{"formula": "BaWO4 (barium tungstate)", "sg": "I4_1/amd, no. 141", "xc": "PBEsol", "shear modulus (Hill average) [GPa]": 15.30, "Young's modulus (Hill average) [GPa]": 42.18, "elastic constant C11 [GPa]": 103.1, "elastic constant C12 [GPa]": 20.71, "elastic constant C13 [GPa]": 35.87}
{"formula": "HfFe4Ag", "sg": "F-43m, no. 216", "xc": "PET-OMat-S (machine-learned potential)", "shear modulus (Hill average) [GPa]": 80.41, "Young's modulus (Hill average) [GPa]": 194.5, "elastic constant C11 [GPa]": 204.3, "elastic constant C12 [GPa]": 65.33, "elastic constant C44 [GPa]": 88.65, "Poisson's ratio (Hill average)": 0.210}
{"formula": "Ca4Pd3Zn", "sg": "Pmm2, no. 25", "xc": "SevenNet-0 (machine-learned potential)", "shear modulus (Hill average) [GPa]": 15.12, "Young's modulus (Hill average) [GPa]": 40.58, "Poisson's ratio (Hill average)": 0.342, "longitudinal speed of sound in a polycrystal [km/s]": 3.716, "transverse speed of sound in a polycrystal [km/s]": 1.822, "elastic Debye temperature [K]": 208.8}
{"formula": "MoCd6", "sg": "Fm-3m", "xc": "PET-OMat-S (machine-learned potential)", "shear modulus (Hill average) [GPa]": 39.52, "Young's modulus (Hill average) [GPa]": 100.3, "elastic constant C11 [GPa]": 111.9, "elastic constant C12 [GPa]": 52.50, "elastic constant C44 [GPa]": 47.84, "Poisson's ratio (Hill average)": 0.269}